When the reaction SiH₄* → SiH₃* + H* on Si-terminated CoSi₂(111) precovered with 6.3 CH₂CHCH₂ per nm² (1.12 nm² of surface per periodic cell) is calculated with RPBE//rev-vdW-DF2 (remark: the surface itself rearranges; the barrier may be too high, as the path starts above the reactants' lowest state; the layer rearranges into a higher form than its reference, and a lower one may exist; the search may have missed a lower arrangement of the layer; the barrier may be too low, as DFT didn't follow the whole path; the reactant is unbound in this method, so this means little), the activation barrier from the adsorbed reactant is 2.78 eV.
When the reaction Ir(C2H4)2(acac)* → Ir(C2H4)2* + acac* on Ir(211) precovered with 2.2 Si per nm² (1.82 nm² cell, acac: acetylacetonate) is calculated with optB88-vdW//rev-vdW-DF2 (remark: the same calculation in rev-vdW-DF2 missed its lab check on clean surfaces' barriers; an adsorbed state may be short-lived), the activation barrier from the adsorbed reactant is 0.58 eV.
When Rh(acac)3* → Rh(acac)2* + acac* on CO-modified Rh(111) (CO coverage 3.8 nm⁻²) (1.57 nm² cell, acac: acetylacetonate) is calculated with rev-vdW-DF2 (remark: this method missed its lab check on clean surfaces' barriers; DFT didn't follow the whole path), the activation barrier from the adsorbed reactant is 1.22 eV.
When the reaction CO* → C* + O* on Si-terminated tetragonal WSi2(112) precovered with 9.6 CO per nm² (1.24 nm² cell) is calculated with r²SCAN+rVV10//rev-vdW-DF2 (remark: the same calculation in rev-vdW-DF2 missed its lab check on clean surfaces' barriers; the surface itself rearranges; an adsorbed state may be short-lived; the layer has a lower arrangement that the search missed; the search may have missed a lower arrangement of the layer; may include a further rebuilding of the surface; the layer is metastable), the activation barrier from the adsorbed reactant is 0.93 eV.